{"formula": "tetragonal MgZnO2", "sg": "P4/mmm", "xc": "WC", "formation energy referenced to the Fm-3m phases of MgO and ZnO [meV atom⁻¹]": -14.04}
{"formula": "cubic Mg3ZnO4", "sg": "Pm-3m", "xc": "HSE06", "remark": "doubtful: it includes the strain energy of another functional's geometry", "formation energy referenced to the Fm-3m phases of MgO and ZnO [meV atom⁻¹]": -3.161}